Compound & Space group & Case & Method & Remark & Result \\
\hline
CaZnIn4 & Cmcm & (110) surface, 4.3 Å film & r2SCAN & - & mean distance to the nearest neighbour 2.818 Å; distance between the film's outermost nuclei 3.215 Å; shortest distance between two atoms 2.694 Å \\
WZnAl2 & I-4m2 & (100) surface, 9.2 Å film & r2SCAN & - & mean distance to the nearest neighbour 2.599 Å; distance between the film's outermost nuclei 7.556 Å; shortest distance between two atoms 2.554 Å \\
GaIn$_{3}$P$_{3}$Sb & Amm2, No. 38 & (010) surface plane, 12.5 Å thick layer & HSE06 & - & mean distance to the nearest neighbour 2.504 Å; distance between the film's outermost nuclei 12.63 Å; shortest distance between two atoms 2.367 Å \\
BiGaO3 & R-3 & (11-20) surface, 7.8 Å film & r2SCAN & - & mean distance to the nearest neighbour 1.974 Å; distance between the film's outermost nuclei 6.940 Å; shortest distance between two atoms 1.827 Å \\
Ag$_{2}$Ca$_{3}$F$_{8}$ & P2/m, No. 10 & (100) surface plane, 13.3 Å thick layer & HSE06 & - & mean distance to the nearest neighbour 2.272 Å; distance between the film's outermost nuclei 11.69 Å; shortest distance between two atoms 2.240 Å \\
CuTi$_{5}$ & Cmmm, No. 65 & (100) surface plane, 8.0 Å thick layer & r2SCAN & - & mean distance to the nearest neighbour 2.684 Å; distance between the film's outermost nuclei 5.986 Å; shortest distance between two atoms 2.629 Å \\
Cs2Al2P2S & C2/m & (010) surface, 4.0 Å film & HSE06 & - & mean distance to the nearest neighbour 2.592 Å; distance between the film's outermost nuclei 2.815 Å; shortest distance between two atoms 2.233 Å \\
Mg$_{2}$Se$_{3}$TeZn$_{2}$ & Cm, No. 8 & (010) surface plane, 8.3 Å thick layer & HSE06 & - & mean distance to the nearest neighbour 2.479 Å; distance between the film's outermost nuclei 7.134 Å; shortest distance between two atoms 2.392 Å \\
FrCuO & Cmcm & (100) surface, 6.1 Å film & HSE06 & - & mean distance to the nearest neighbour 2.168 Å; distance between the film's outermost nuclei 3.494 Å; shortest distance between two atoms 1.821 Å \\
yttrium(III) telluride & Fddd, No. 70 & (100) surface plane, 8.6 Å thick layer & HSE06 & - & mean distance to the nearest neighbour 2.922 Å; distance between the film's outermost nuclei 7.488 Å; shortest distance between two atoms 2.834 Å \\
AgPt & Pmmn, No. 59 & (010) surface plane, 7.1 Å thick layer & PBEsol & - & mean distance to the nearest neighbour 2.721 Å; distance between the film's outermost nuclei 4.949 Å; shortest distance between two atoms 2.663 Å \\
CN$_{3}$Nb$_{2}$V$_{2}$ & P3m1, No. 156 & (11$\bar{2}$0) surface plane, 7.2 Å thick layer & r2SCAN & doubtful & mean distance to the nearest neighbour 2.033 Å; distance between the film's outermost nuclei 5.934 Å; shortest distance between two atoms 1.937 Å \\
La3AuAg3 & Imm2 & (100) surface, 9.3 Å film & r2SCAN & - & mean distance to the nearest neighbour 2.937 Å; distance between the film's outermost nuclei 7.779 Å; shortest distance between two atoms 2.737 Å \\
Mg$_{2}$Pd$_{3}$Zn & P4/mmm, No. 123 & (101) surface plane, 11.4 Å thick layer & r2SCAN & - & mean distance to the nearest neighbour 2.633 Å; distance between the film's outermost nuclei 10.42 Å; shortest distance between two atoms 2.545 Å \\
CaRhBi & Pnma & (100) surface, 7.3 Å film & r2SCAN & - & mean distance to the nearest neighbour 2.706 Å; distance between the film's outermost nuclei 7.082 Å; shortest distance between two atoms 2.625 Å \\
ZrAu2 & - & (110) film, about 10 Å thick, with Pd for the outermost Au & PBEsol & - & mean distance to the nearest neighbour 2.723 Å; height between the outermost atoms 7.444 Å; distance from a replaced site to the nearest atom of the rest of the film 2.642 Å \\